Simulation summary

Calculations on monoclinic TiSnS<sub>3</sub>Se in Pm, no. 6 (at 4 gigapascals) with HSEsol yield a DOS within ~0.2 eV of E<sub>F</sub> of 0.121 states/eV per atom. With DFT (r2SCAN), we obtain for rhombohedral SrMg<sub>2</sub>Pd in R3m, no. 160 a DOS within ~0.2 eV of E<sub>F</sub> of 0.570 states/eV per atom, an average band velocity magnitude at E<sub>F</sub> of 6.130 10⁵ m/s, an orientationally averaged unscreened plasma frequency of 5.232 eV, a Drude ħω_p (ab-plane component) of 5.713 eV, a Drude plasma frequency for light polarized along c of 4.103 eV and an orientationally averaged ρλ figure of merit of 13.36 10⁻¹⁶ Ω m². With optPBE-vdW, we obtain for rhombohedral CaYSeS in R3m, no. 160 (shear strain of +2.4% between the [0001] and [1-100] directions) a DOS within ~0.2 eV of E<sub>F</sub> of 0.374 states/eV per atom, an average band velocity magnitude at E<sub>F</sub> of 5.857 10⁵ m/s, a strain energy per atom of 2.492 meV per atom and a shearing stress of 1.418 GPa. Calculations on monoclinic V<sub>2</sub>Au in C2/m, no. 12 (-0.8% strain applied along the [001] axis) with DFT (r2SCAN) yield a DOS within ~0.2 eV of E<sub>F</sub> of 0.946 states/eV per atom, a strain energy per atom of 0.326 meV per atom and an axial stress under uniaxial loading (tensile positive) of -0.817 GPa. With SOGGA11, we obtain for tetragonal germanium diselenide in P4<sub>2</sub>/mnm, no. 136 a DOS within ~0.2 eV of E<sub>F</sub> of 0.398 states/eV per atom. With DFT-PBEsol, we obtain for rhombohedral In<sub>2</sub>NAs in R3m, no. 160 a DOS within ~0.2 eV of E<sub>F</sub> of 0.181 states/eV per atom and an average band velocity magnitude at E<sub>F</sub> of 4.128 10⁵ m/s. With vdW-DF3-opt1, we obtain for rhombohedral La<sub>3</sub>FeBi in R3m, no. 160 (-2% isotropic strain within the (0001) plane) a DOS within ~0.2 eV of E<sub>F</sub> of 0.860 states/eV per atom, a strain energy per atom of 8.825 meV per atom and a direction-averaged in-plane stress σ<sub>ip</sub> (positive for tension) of -2.451 GPa. With r²SCAN+SOC, we obtain for tetragonal Ag<sub>2</sub>ZnAsS<sub>4</sub> in I-42m, no. 121 a DOS within ~0.2 eV of E<sub>F</sub> of 0.329 states/eV per atom.